At the MACE-MPA-0 (machine-learned potential) level, the (111) surface plane of AuCu3-type USn3 (7.9 Å thick film) (remark: not the ground state) shows an E_surf of 0.7 J/m².

At the HISS level, the (100) surface plane of AgHg2AlS4 (space group #121) (5.8 Å thick film) (remark: doubtful: it includes the strain energy of another functional's geometry) shows an E_surf of 0.4 J/m².

According to PBEsol, the (001) surface of HfTiN2 (space group I41/amd) (6.5 Å film) has an E_surf of 1.6 J/m².

According to r2SCAN, the (001) surface of MnNi2 (space group I41/amd) (10.8 Å film) (remark: doubtful: it includes the strain energy of another functional's geometry) has an E_surf of 2.1 J/m².